First-principles data

Compound; Space group; Case; Theory; Remark; Magnetic moment per atom [μ_B/atom]
VWGeSi3(010) surface; Amm2, No. 38; 6.8-Å-thick slab; GGA-PBEsol; -; 0.15
Li4IrO4; I4/m; (101) surface, 9.8 Å film; r2SCAN+D3(BJ)-ATM; not the ground state; 0.33
TiRuFeAl; F-43m; (110) surface, 8.4 Å film; GGA-PBEsol; -; 0.24
MnFeSnF6; C2, No. 5; -; r²SCAN; -; 1.00
CoPtZn2; Fm-3m; (110) surface, 8.3 Å film; HSE; -; 0.43
MnGaSn; -; (001)-oriented film, thickness ~12 Å, Ge replacing the outermost Sn atoms; HSE; -; 1.28
CoMnS3(100) surface; P21/m, No. 11; 11.3-Å-thick slab; GGA-PBEsol; -; 0.49
CrRh3; Pm-3m, No. 221; -; r2SCAN+rVV10; -; 0.41